{"formula": "Ge (Fd-3m) with Zn on 3.12% of the Ge sites (1.4×10²¹ cm⁻³)", "case": "periodic array of neutral dopants, at the undoped r2SCAN lattice, no spin-orbit coupling, conduction band edge taken at L", "xc": "TASK on r2SCAN geometries", "remark": "the same calculation in HSE06 missed its lab check; the band edge that is followed isn't the host's outermost in this method", "calculated change in the band gap (undoped host with as many holes in jellium) [eV]": 0.033}
{"formula": "bare Mo(110)", "case": "band of the C-O stretch of O bonded to C and two Mo (the higher in wavenumber of 2 such; one mode per cell) at the reacting site after the step W(CO)6 → W(CO)5* + CO*, 1.1 nm² cell", "xc": "rev-vdW-DF2", "remark": "not checked against measurements; the product may have lower forms", "infrared intensity (per cell, field normal to the surface) [km/mol]": 13}
{"formula": "gas-phase adduct of Mo(C6H6)(CO)2 with CH3CH2I preceding oxidative addition to form Mo(C2H5)(C6H6)I(CO)2", "case": "in the singlet electronic state", "xc": "ωB97X-D3(BJ)", "C-I distance (bond that the reaction breaks) [Å]": 2.13, "C-I Mayer bond order (bond that the reaction breaks)": 0.99, "Mo-C distance (bond that the reaction forms) [Å]": 3.90, "Mo-C Mayer bond order (bond that the reaction forms)": 0.00, "Mo-I distance (bond that the reaction forms) [Å]": 2.74, "Mo-I Mayer bond order (bond that the reaction forms)": 0.59}
{"formula": "rutile GeO2", "sg": "P42/mnm", "case": "Ga on Ge's site next to Si on Ge's site, in its lowest form at each charge", "xc": "HSEsol", "remark": "not checked against measurements", "relaxation volume (charge -1, Fermi level at the valence band top) [Å³]": -1.6, "relaxation volume (charge -1, Fermi level at the conduction band bottom) [Å³]": -9.9, "slope of the formation energy with tensile biaxial strain in the (001) plane (charge -1, Fermi level at the valence band top) [meV/%]": 21, "slope of the formation energy with tensile strain under uniaxial stress along [100] (charge -1, Fermi level at the valence band top) [meV/%]": 5}
{"formula": "Be-doped SiGe (F-43m, 3.7×10²⁰ cm⁻³, 1.56% of Ge sites substituted)", "case": "atomically ordered alloy, neutral dopants on a regular lattice, r2SCAN cell of the dopant-free crystal, SOC off", "xc": "DFT-r2SCAN", "remark": "not checked against measurements", "Fermi level below the valence band edge (undoped host with as many holes in jellium) [eV]": 0.295}
{"formula": "rhombohedral YOF", "sg": "R-3m", "case": "Be on Y's site, with the pure elements as reservoirs", "xc": "r2SCAN with HSE06 band edges", "remark": "not checked against measurements", "formation energy with Fermi level in mid gap [eV]": 5.34, "most stable charge with Fermi level in mid gap [e]": -1}
{"formula": "gaseous NbCl5(NHMe2)", "case": "name: pentachloro(dimethylamine)niobium", "xc": "ωB97X-D3(BJ)", "largest Cl-Nb-N angle [degrees]": 174}
{"formula": "an As vacancy near the interface of HfO2 on Ga-terminated GaAs(001)", "case": "4.7 Å into the GaAs from interface 1, the upper cation-terminated (001) face of GaAs against HfO2, at a site bonded to 4 Ga", "xc": "DFT-HSE06", "remark": "one site in one model", "net spin moment (charge state +2) [μB]": 1, "shortest distance across the vacancy, Ga-Ga (charge state +2) [Å]": 4.26, "largest Hirshfeld spin of one atom, on Ga (charge state +2) [μB]": 0.32}